When YbNiBi2 (space group P4/nmm) is calculated with GGA-PBEsol, the net moment is 0.00 μB/atom.

We ran r²SCAN on AgHgAl intermetallic (space group P-3m1) and found that its net moment is 0.00 μB/atom.

We ran r²SCAN on ruthenium gallium germanide (Ru4Ga3Ge) (space group Pmmm) and found that its net moment is 0.00 μB/atom.

We ran r2SCAN+rVV10 on niobium thallium carbide (Nb4Tl2C3) (space group P-3m1) and found that its net moment is 0.00 μB/atom.

When zirconium gallium bismuth nitride (Zr3GaBiN2) (space group P21/m) is calculated with r²SCAN, the net moment is 0.00 μB/atom.

We ran r2SCAN+rVV10 on rubidium tin telluride (Rb4Sn2Te7) (space group C2/c) and found that its net moment is 0.00 μB/atom.

When yttrium germanide (Y27Ge53) (space group C2) is calculated with r²SCAN, the net moment is 0.00 μB/atom.

We ran HSE06+D3 on ClISn (space group Pnma) and found that its net moment is 0.00 μB/atom.

When GaMgMn2SiTe6 (space group P31c) is calculated with r²SCAN, the net moment is 0.82 μB/atom.

We ran r²SCAN on nickel copper silicide (Ni7CuSi16) (space group Fm-3m) and found that its net moment is 0.00 μB/atom.

We ran r²SCAN on aluminum carbide (Al2C) (space group R-3m) and found that its net moment is 0.00 μB/atom.

We ran r2SCAN+rVV10 on Cs2CaZnCl6 (space group Fm-3m) and found that its net moment is 0.00 μB/atom.

As measured, Mn0.5Cr0.5O2 (alloy, orthorhombically distorted rutile, CaCl2 type, Pnnm) has a saturation moment per atom of 0.107 μB. When MnCrO4 (space group Cmcm) is calculated with r2SCAN+U, the net moment is 0.83 μB/atom.

When copper telluride (CuTe2) (space group P-3m1) is calculated with r2SCAN+rVV10, the net moment is 0.00 μB/atom.

We ran r2SCAN+rVV10 on bismuth cadmium selenide (Bi2CdSe4) (space group Fd-3m) and found that its net moment is 0.00 μB/atom.

When B2HSV5 (space group I4/mcm) is calculated with r²SCAN, the net moment is 0.00 μB/atom.